First-principles data

According to RPBE//rev-vdW-DF2, the reaction CH2C(CH2)NH* → CH2C(CH2)N* + H* on Al-terminated NiAl(100) (remark: not checked against measurements) has an energy change of the surface reaction, each species adsorbed on its own of -0.63 eV.
At the DFT-LDA level, Cd-doped rock-salt MgO (4 Cd replacing Mg in 16 formula units) (one quasi-random cell, stress-free, space group P1, pseudocubic axes a ≤ b ≤ c, single domain at 0 K and fixed strain) (remark: the same calculation in r2SCAN+rVV10 missed its lab check; r2SCAN+rVV10 misses the rise in permittivity seen in real (Be,Mg)O films) shows a lowest principal static dielectric constant of 13.4, a principal static dielectric constant ε$_2$ (ε$_1$ ≤ ε$_2$ ≤ ε$_3$) of 14.5 and an ε$_{static}$ (largest eigenvalue) of 15.1.
According to rev-vdW-DF2, the band of the Si-O stretch of OH bonded to Si (mixed with the motion of the slab's own bonds; the lower in wavenumber of 2 such; one mode per cell) at the reacting site before the step O-H* + (O)2Hf(C5H5)(NMe2)* → (O)3Hf(C5H5)* + HNMe2 (earlier: HfCp(NMe2)3 binds at O-H and loses NMe2 as HNMe2, then the grafted group loses NMe2 as HNMe2 to another O-H) on a-SiO$_2$ (4.1 OH/nm²) (1.5 nm² cell) (remark: such values missed their lab check in r2SCAN+rVV10; one small patch, and a learned potential made the glass) has an ω$_{harm}$ of 894 cm-1.
At the HSE06 hybrid DFT level, a Pt dopant on an Y site in Al$_3$YN$_4$ (space group Cm) (an ordered alloy) shows a distance between Pt and its nearest neighbor N in the +2 charge state of 1.92 Å, a Δr(Pt) from the lattice site, q = +2 of 0.06 Å, a distance between Pt and its nearest neighbor N in the +1 charge state of 1.98 Å, a Δr(Pt) from the lattice site, q = +1 of 0.08 Å, a distance between Pt and its nearest neighbor N in the 0 charge state of 1.98 Å and a Δr(Pt) from the lattice site, q = 0 of 0.41 Å.
According to HSE06 hybrid DFT, a Zn vacancy near the interface of amorphous Al2O3 on ZnO(11-20) (2.3 Å into the ZnO from interface 1) (remark: one site in one model; a metastable level; this method missed its lab check) has an energy of the +1/0 transition level relative to the valence-band edge of ZnO of 1.66 eV and an energy of the 0/-1 transition level relative to the valence-band edge of ZnO of 0.82 eV.
According to rev-vdW-DF2, Nb_1 on clean InP(110) (remark: the same calculation in r2SCAN+rVV10 missed its lab check on metal adatoms; the adatom is only metastable, as it can enter the surface; a lower site may have been missed; the adatom is metastable, as it's lower once it enters or rearranges the surface; it lies within the top layers, so is no ordinary adatom) has an atomic adsorption energy with respect to the isolated atom (negative means binding) of -4.473 eV.
According to r2SCAN on PBEsol geometries, antisite disorder in Al3Y (space group P63/mmc) (long-range order parameter 0.00, where 1 is ordered and 0 random) (remark: the lattice partly rebuilt itself on relaxing; a cell changed shape, which a film might not allow) has an approximate percentage of the projected density of states at E$_F$ on Y atoms of 69 % and an approximate percentage of the projected density of states at E$_F$ on Al atoms of 31 %.
At the binary-encounter-Bethe (BEB) theory on G0W0 levels//ωB97X-D3(BJ) level, gaseous Bi(SH)3 (name: tris(sulfanyl)bismuth) (remark: not checked against measurements) shows a total EI cross section (10 eV) of 0.298 Å², a total EI cross section (12 eV) of 1.94 Å², a total EI cross section (15 eV) of 5.07 Å², a total EI cross section (20 eV) of 9.64 Å², a total EI cross section (30 eV) of 15.1 Å² and a total EI cross section (50 eV) of 18.2 Å².
According to LAK on r2SCAN geometries, an O atom (bonded to 3 In and 1 Ga; 3.98 Å from the defect) at interstitial H (charge +1; as a hydroxyl; nearest metals Zn at 2.4 Å, Zn at 2.4 Å, In at 2.7 Å, In at 2.9 Å and Ga at 3.0 Å) in amorphous phase of In-Ga-Zn-O with 3:1:1 cation stoichiometry (remark: such values missed their lab check; a learned potential made the glass) has a ¹⁷O C_Q of -1.70 MHz.
According to optB88-vdW//rev-vdW-DF2, the reaction SiH$_4$* + F* -> SiH$_3$* + HF* on silicon-terminated TaSi$_2$(10$\bar{1}$2) precovered with 15.7 F/nm² (1.53 nm² cell) (remark: the same calculation in rev-vdW-DF2 missed its lab check on clean surfaces' barriers; the layer has a lower arrangement that the search missed; the surface itself rearranges; the layer rearranges into a lower form than its reference; the search may have missed a lower arrangement of the layer; may include a further rebuilding of the surface; a lower path, on which other bonds change too, may exist; it binds differently on the clean surface) has a coverage-induced shift of the transition-state energy from its clean-surface value, both relative to the gas phase of 1.01 eV.
At the r2SCAN+rVV10 on rescaled rev-vdW-DF2 geometries level, Al/Co-terminated CoAl(110) with one Co atom 0.2 Å below the surface replaced by Zr (remark: the same calculation in rev-vdW-DF2 missed its lab check on pure metals; the slab may have a lower magnetic state) shows a formation energy of substitutional Zr on the Co site, referenced to solid Zr and ferromagnetic solid Co of 0.25 eV and an E$_{seg}$ (vs. equivalent site 4.1 Å deep, negative when this site is preferred) of -2.92 eV.
At the binary-encounter-Bethe (BEB) theory on G0W0 levels//ωB97X-D3(BJ) level, gaseous MnH(CO)4 (name: tetracarbonylhydridomanganese) (remark: not checked against measurements) shows a peak electron-impact TICS of 16.4 Å² and an electron energy E$_{max}$ at peak ionization cross section of 95 eV.
According to RPBE on r2SCAN geometries, the recoil ejection of Al from the surface of initially bare Al(111), then modified (added O: 4.8 per nm²) (kick along the outward normal to the Al atom, which has 8 Al-Al and 2 Al-O bonds to the surface and lies 0.70 Å below the highest atom, 0.83 nm² cell at 0 K) (remark: the same calculation in r2SCAN missed its lab check on differences between elements' cohesive energies) has an energy required to fully detach neutral Al without re-optimisation of any atomic positions of 5.17 eV.
At the DD-PBE0 on HSE06 geometries level, a pair made of an Al dopant on a Ti site and a Mg dopant on a Ti site in rutile TiO$_2$ (space group P4$_2$/mnm) (charge 0, spin 1/2, about C1 symmetry, nucleus: O with 1 O at 1.33 Å, 1 Al at 1.94 Å, 1 Mg at 2.29 Å and 1 Ti at 2.63 Å, 1.33 Å from the atom with the most spin) (remark: a lower, rearranged state exists) shows a ¹⁷O Fermi contact term of -31.0 MHz, a ¹⁷O anisotropic HFCC A$_{aniso}$ (A∥ = A$_{iso}$ + 2A_aniso) of -74.7 MHz and a net spin within the atom's Voronoi cell of 0.416 electrons.
According to r2SCAN+rVV10, a neutral Pb atom on Si's site in clean Si(001)-(2×1) under +3.0% biaxial strain (2.51 nm² cell) has a mean distance from lead in the sixth atomic layer to its bonded host neighbours of 2.61 Å and a mean Pb–host bond distance at a ninth-layer site of 2.60 Å.
At the r2SCAN+rVV10//rev-vdW-DF2 level, CH$_3$CH$_2$I* → C$_2$H$_5$* + I* on Ir(111) with 1.9 hfac ligands per nm² preadsorbed (1.61 nm² cell, hfac: hexafluoroacetylacetonate) (remark: the same calculation in rev-vdW-DF2 missed its lab check on clean surfaces' barriers; any barrier to entering the layer is left out; further bonds break past the saddle) shows a transition-state energy referenced to the vapour-phase reactant of -1.22 eV.
At the r2SCAN on HSE06 geometries level, a pair made of a substitutional N dopant and a substitutional Sn dopant in C (space group Fd$\bar{3}$m) (charge 0, spin 1/2, about Cs symmetry, nucleus: C with 4 C at 1.53 to 1.55 Å, 2.34 Å from the atom with the most spin, mean of 2 alike) shows a net spin within the atom's Voronoi cell of 0.034 electrons.
According to r2SCAN+rVV10, the band of the rock of CH3 bonded to N (mixed with the antisymmetric N-C stretch of CH3 bonded to N; the 4th highest in wavenumber of 4 such; one mode per cell) at the reacting site after the step SiMe3(NMe2) → SiMe3* + NMe2* on p(2×2) buckled-dimer reconstruction of clean Ge(100) (1.3 nm² cell) (remark: not checked against measurements; the product may have lower forms) has an infrared intensity per cell for polarization perpendicular to the surface of 0.5 km/mol.
At the r2SCAN on r2SCAN+rVV10 geometries level, a C atom (bonded to H, N and C; one of 2 alike) of intact adsorbed pyridine on amorphous Si3N4 with 4.3 F and 4.3 NH per nm² (coverage 0.86 per nm²) (remark: one small patch, and a learned potential made the glass; the surface is metastable, as it has a lower form; less sure, as electrons probably drifted into a level that the hole pulls down) shows a Bader charge on core-ionised C, counting the hole's positive charge of -0.71 e and a number of electrons gained by the adsorbate on core-hole formation from Bader analysis, which overestimates the charge transfer of 0.17.
At the r2SCAN meta-GGA level, an O atom (bonded to 4 Zn; 2.97 Å from the defect) at interstitial H (charge -1; as a hydroxyl; nearest metals Zn at 2.5 Å, Zn at 2.5 Å, Zn at 2.5 Å, Zn at 2.8 Å and Ga at 3.2 Å) in amorphous phase of In-Ga-Zn-O with 1:1:4 cation stoichiometry (remark: not checked against measurements; a learned potential made the glass; it may ionize in a larger cell; metals trap two of the electrons, and in HSE06 such forms are almost never as stable as charge +1; without the cell's charged background, about 0.2 eV higher per unit of positive charge; with the core hole its sign may differ) shows an O 1s binding energy shift without final-state effects, relative to the O average in the defect-free film of 0.23 eV and an initial-state oxygen 1s core-electron binding energy minus that of the same atom without the defect of -0.18 eV.
According to RPBE//rev-vdW-DF2, CH$_3$ adsorbed on Mo(321) already carrying 7.2 Cl adatoms per square nanometre (1.11 nm² cell) (remark: the same calculation in rev-vdW-DF2 missed its lab check on clean surfaces) has an energy of adsorption (negative = exothermic) of -1.62 eV and a change in adsorption energy relative to the clean surface (positive = weaker binding) of 0.72 eV.
According to r2SCAN+rVV10, one Ar atom in amorphous SnO2 (at one cell's lowest site, centred 2.06 Å from the nearest atom of the undisturbed glass, closest contact Ar to O 2.70 Å, at rest) (remark: a learned potential made the glass; bonds of the glass change) has a highest harmonic frequency of the guest (host atoms fixed) of 250 cm-1, a rigid-host harmonic frequency ω of guest mode 2 (in descending order of frequency) of 140 cm-1 and a 3rd highest harmonic frequency from the guest-only partial Hessian of 100 cm-1.
At the r2SCAN+rVV10//rev-vdW-DF2 level, the reaction WOF4(g) + 2 NH3(g) → W(s) + N2(g) + H2O(g) + 4 HF(g) (remark: this method missed its lab check, putting depositions too far uphill) shows a ΔE$_{elec}$ of reaction of 4.07 eV, a reaction Gibbs energy at 200 °C with all gaseous species at partial pressures of 1 bar of 1.95 eV, a reaction Gibbs energy at 300 °C with all gaseous species at partial pressures of 1 bar of 1.55 eV and a reaction Gibbs energy at 400 °C with all gaseous species at partial pressures of 1 bar of 1.14 eV.
According to harmonic transition-state theory on optB88-vdW//rev-vdW-DF2, the reaction AlH(CH3)2* + CuCl* → AlH(CH3)2Cl* + Cu* on Al/Cu-terminated θ-CuAl2(101) (remark: the same calculation in rev-vdW-DF2 missed its lab check on barriers; further bonds break past the saddle) has a log10 of the forward rate coefficient in s⁻¹ per surface site at 200 °C, for unit coverages of the reactants of 10.8, a log10 of the forward rate coefficient in s⁻¹ per surface site at 300 °C, for unit coverages of the reactants of 11.0 and a log10 of the forward rate coefficient in s⁻¹ per surface site at 400 °C, for unit coverages of the reactants of 11.2.